compound; symmetry; theory; maximum local magnetic moment [μB]; saturation magnetic polarisation Js [T]; unsigned degree of spin polarisation at EF [%]; ferromagnetic stabilization energy relative to the lowest competing magnetic order [meV per magnetic atom]
Ba6ZnSnO2; Pmma, #51; r2SCAN; 0.31; 0.00; 0.00; -19